Calculated properties

According to MACE-MPA-0 (machine-learned potential), CaSb2 (P21/m) has a formation energy of -0.6 eV/atom. At the RPA@r2SCAN level, GeSSe₃Sn (P3m1, No. 156) shows a formation energy of -0.3 eV/atom. According to HSE06, CaLa₂Mg (P4/mmm, No. 123) (remark: doubtful: it includes the strain energy of another functional's geometry) has a formation energy of 0.0 eV/atom. At the r2SCAN level, Hf4MoPd (P4/mmm) shows a formation energy of -0.2 eV/atom. At the HSE06 level, Al₂Ga₄N₄PSb (Cm, No. 8) shows a formation energy of -0.3 eV/atom. At the r2SCAN level, GeSiSn (Imm2, No. 44) shows a formation energy of 0.1 eV/atom. At the PBEsol level, BiPSiZn (I2₁2₁2₁, No. 24) shows a formation energy of 0.1 eV/atom. At the GAM level, AsBa₂F₂SbZn₂ (P4mm, No. 99) shows a formation energy of -1.7 eV/atom. At the vdW-DF3-opt1 level, TlAsTe2 (R3m) shows a formation energy of -0.1 eV/atom. According to MACE-MPA-0 (machine-learned potential), InO₆SnSrY (R3, No. 146) has a formation energy of -2.5 eV/atom. According to PET-MAD-S 1.6+D3(BJ) (machine-learned potential), AgCs₂F₆Rh (Fm3̄m, No. 225) has a formation energy of -2.3 eV/atom. At the r2SCAN level, PdSrZn₄ (P6̄m2, No. 187) shows a formation energy of -0.4 eV/atom. According to r2SCAN+SOC, NbPd₄Ta (Pmmm, No. 47) has a formation energy of -0.4 eV/atom. At the LDA level, MgPbAsP (I212121) shows a formation energy of -0.1 eV/atom. At the r2SCAN level, AsCsF₆K (P3m1, No. 156) shows a formation energy of -2.6 eV/atom. At the PET-OMat-S (machine-learned potential) level, In₂Sr₃Zn (P4/mmm, No. 123) shows a formation energy of -0.4 eV/atom. According to PBEsol, Mg4GeS5 (I4) has a formation energy of -1.2 eV/atom. According to PBEsol, IrLiTe₂ (P3̄m1, No. 164) has a formation energy of -0.5 eV/atom. At the PBEsol level, elpasolite F₆GaKRb₂ shows a formation energy of -2.8 eV/atom. At the HSE06 level, AgAu₃Ta₄Zr₄ (I4mm, No. 107) shows a formation energy of -0.3 eV/atom. At the AM05 level, F₆FeSr (R3̄, No. 148) (remark: doubtful) shows a formation energy of -2.8 eV/atom. At the r2SCAN+rVV10 level, Hf2InC (R-3m) shows a formation energy of -0.8 eV/atom. At the rVV10 level, S₂SeSn₂Te (P3m1, No. 156) shows a formation energy of -0.3 eV/atom. At the HSE06 level, double perovskite Ba2YSbO6 (Fm-3m) (remark: doubtful: it includes the strain energy of another functional's geometry) shows a formation energy of -2.8 eV/atom.